DFT results

With RPBE//rev-vdW-DF2, we obtain for SiHCl3 adsorbed on Ni-terminated δ-Ni2Si(100) (axes b < a < c) precovered with 22.9 Ni per nm² (lateral cell area: 1.05 nm²) (remark: the same calculation in rev-vdW-DF2 missed its lab check on clean surfaces; an adsorbed state may be short-lived; it may split as it lands) a binding energy to the surface (negative if bound) of -0.02 eV. Calculations on adsorbed O2 on the ruthenium (0001) surface already bearing 1.9 methylcyclopentadienyl groups per square nanometer (lateral cell area: 1.59 nm²) with rev-vdW-DF2 (remark: this method missed its lab check on clean surfaces; an adsorbed state may be short-lived) yield a binding energy to the surface (negative if bound) of -2.21 eV. With r2SCAN+rVV10, we obtain for ZnEt2 adsorbed on bare α-Al2O3(1-102) (undissociated, 0.82 molecules/nm²) (remark: not checked against measurements) a ΔE_ads (negative means binding) of -1.69 eV. Calculations on Mo(PhEt)2 adsorbed on Mo(321) precovered with 7.8 O per nm² (1.67 nm² cell, PhEt: ethylbenzene) with RPBE//rev-vdW-DF2 (remark: the same calculation in rev-vdW-DF2 missed its lab check on clean surfaces; a pose with a barely broken bond is lower; an adsorbate's ring lies on the surface, and has nearly left its metal; an adsorbed state may be short-lived) yield a binding energy to the surface (negative if bound) of 0.68 eV. With r2SCAN+rVV10//rev-vdW-DF2, we obtain for atomic I adsorbed on Ni/Si-terminated NiSi(111) precovered with 1.9 Me-amd per nm² (1.54 nm² cell, Me-amd: N,N'-dimethylacetamidinate) (remark: the same calculation in rev-vdW-DF2 missed its lab check on clean surfaces; the layer rearranges into a higher form than its reference, and a lower one may exist; the search may have missed a lower arrangement of the layer) a binding energy to the surface (negative if bound) of -2.91 eV. Calculations on EtOH adsorbed on fluorinated anatase TiO2(001), with 4.7 terminal F per nm² (undissociated, 0.78 molecules/nm²) with HSE06-D3//r2SCAN+rVV10 (remark: not checked against measurements; the real surface's reconstruction is left out) yield a ΔE_ads (negative means binding) of -1.10 eV. Calculations on SiH4 adsorbed on Ir(211) precovered with 1.6 acac per nm² (1.82 nm² cell, acac: acetylacetonate) with rev-vdW-DF2 (remark: this method missed its lab check on clean surfaces; the layer rearranges into a lower form than its reference; it may split as it lands; the search may have missed a lower arrangement of the layer) yield a binding energy to the surface (negative if bound) of -0.23 eV. Calculations on trisilylamine adsorbed on hydroxylated hexagonal La2O3(0001), with 10.0 OH per nm² (coverage 0.83 per nm², intact) with r2SCAN+rVV10 (remark: not checked against measurements; one of several forms of this termination; the surface is metastable, as it has a lower form; a bond of the surface opens) yield a ΔE_ads (negative means binding) of -1.28 eV. Calculations on SiH2I2 adsorbed on Si-terminated CoSi2(111) precovered with 2.7 Me-amd per nm² (1.49 nm² cell, Me-amd: N,N'-dimethylacetamidinate) with optB88-vdW//rev-vdW-DF2 (remark: the same calculation in rev-vdW-DF2 missed its lab check on clean surfaces; the layer has a lower arrangement that the search missed) yield a binding energy to the surface (negative if bound) of -0.88 eV. With HSE06-D3//r2SCAN+rVV10, we obtain for Ti(OMe)4 adsorbed on bare monoclinic HfO2(-111) (coverage 0.76 per nm², intact) (remark: not checked against measurements; counts from the monomer, though the vapour can be largely dimers) a ΔE_ads (negative means binding) of -3.89 eV. With optB88-vdW//rev-vdW-DF2, we obtain for SiH3Cl adsorbed on Co/Si-terminated CoSi(100) precovered with 3.2 Me-amd per nm² (1.56 nm² cell, Me-amd: N,N'-dimethylacetamidinate) (remark: the same calculation in rev-vdW-DF2 missed its lab check on clean surfaces; the surface itself rearranges; the layer rearranges into a higher form than its reference, and a lower one may exist; it may split as it lands; the layer has a lower arrangement that the search missed) a binding energy to the surface (negative if bound) of -0.66 eV. With rev-vdW-DF2, we obtain for Si3H8 on Si-terminated tetragonal MoSi2(112) with 14.5 preadsorbed F atoms per nm² (lateral cell area: 1.24 nm²) (remark: this method missed its lab check on clean surfaces; the surface itself rearranges; the layer rearranges into a lower form than its reference; may include a further rebuilding of the surface) a binding energy to the surface (negative if bound) of -0.59 eV and a shift in adsorption energy vs. the clean surface (positive if weaker) of -0.04 eV. With RPBE-D3//r2SCAN+rVV10, we obtain for Si2Cl6 on Si0.5Ge0.5(100) where every dimer has OH on its Si atom and H on its Ge atom, these alternating sides along the row (undissociated, 0.82 molecules/nm²) (remark: not checked against measurements; one random arrangement of the alloy) a ΔE_ads (negative means binding) of -0.53 eV. With r2SCAN+rVV10, we obtain for CoCp2 adsorbed on GaN(0001), with NH2 on three in four of the top Ga atoms and NH3 on the rest (undissociated, 0.95 molecules/nm²) (remark: not checked against measurements; the slab has an unscreened polarization field) a ΔE_ads (negative means binding) of -0.53 eV. With rev-vdW-DF2//r2SCAN+rVV10, we obtain for MoOCl4 adsorbate on a bare germanium (100) substrate, p(2×2) buckled-dimer surface (undissociated, 0.78 molecules/nm²) (remark: the same calculation in r2SCAN+rVV10 missed its lab check; at best metastable, as a reacted form is lower in r2SCAN+rVV10) a ΔE_ads (negative means binding) of -2.17 eV. With rev-vdW-DF2//r2SCAN+rVV10, we obtain for dicobalt hexacarbonyl tert-butylacetylene adsorbed on Si(100)-(2×1), with one F on each dimer atom (coverage 0.42 per nm², intact) (remark: not checked against measurements) a ΔE_ads (negative means binding) of -0.67 eV. Calculations on an atom of iodine bound to the silicon-terminated (10-12) face of NbSi2 already covered with 3.9 N(CH3)2 units per square nanometer (lateral cell area: 1.53 nm²) with rev-vdW-DF2 (remark: this method missed its lab check on clean surfaces) yield a binding energy to the surface (negative if bound) of -2.50 eV and a shift in adsorption energy vs. the clean surface (positive if weaker) of 0.31 eV. Calculations on SiH2Cl2 on the Si-terminated RhSi(011) surface (MnP type, axes b < a < c) with a precoverage of 20.2 Rh per nm² (lateral cell area: 1.58 nm²) with r2SCAN+rVV10//rev-vdW-DF2 (remark: the same calculation in rev-vdW-DF2 missed its lab check on clean surfaces; an adsorbed state may be short-lived; it may split as it lands) yield a binding energy to the surface (negative if bound) of -1.12 eV. With r2SCAN+rVV10, we obtain for InMe3 adsorbed on fluorinated monoclinic ZrO2(001), with 7.5 bridging F per nm² (coverage 0.93 per nm², intact) (remark: not checked against measurements) a ΔE_ads (negative means binding) of -1.12 eV. Calculations on Al(CH3)3 adsorbed on Al-terminated RuAl(100) precovered with 14.9 F per nm² (1.07 nm² cell) with optB88-vdW//rev-vdW-DF2 (remark: the same calculation in rev-vdW-DF2 missed its lab check on clean surfaces; the surface itself rearranges) yield a binding energy to the surface (negative if bound) of -0.95 eV. With r2SCAN+rVV10//rev-vdW-DF2, we obtain for Al(N(CH3)2)I2 adsorbed on Al/Cu-terminated η2-CuAl(001) (axes b < c < a) (remark: the same calculation in rev-vdW-DF2 missed its lab check) a binding energy to the surface (negative if bound) of -2.98 eV and a formation energy relative to Al(s), CH4(g), NH3(g), HI(g) and H2(g) of -3.15 eV. Calculations on CH3N(CH3)CHCH2 on Al-terminated NiAl(100) with RPBE//rev-vdW-DF2 (remark: the same calculation in rev-vdW-DF2 missed its lab check) yield a binding energy to the surface (negative if bound) of -1.23 eV and a formation energy (gas-phase references: CH4, NH3, H2) of 3.83 eV. Calculations on Si3H8 adsorbed on Si-terminated PtSi(011) (axes b < a < c) precovered with 3.8 CH2CHCH2 per nm² (lateral cell area: 1.58 nm²) with rev-vdW-DF2 (remark: this method missed its lab check on clean surfaces) yield a binding energy to the surface (negative if bound) of -0.48 eV and a shift in adsorption energy vs. the clean surface (positive if weaker) of 0.00 eV. With RPBE//rev-vdW-DF2, we obtain for SiHCl3 adsorbed on Si-terminated NiSi2(111) precovered with 5.2 CH2CHCH2 per nm² (1.15 nm² cell) (remark: the same calculation in rev-vdW-DF2 missed its lab check on clean surfaces; the surface itself rearranges; the layer has a lower arrangement that the search missed; the search may have missed a lower arrangement of the layer) a binding energy to the surface (negative if bound) of 0.18 eV and a shift in adsorption energy vs. the clean surface (positive if weaker) of -0.05 eV.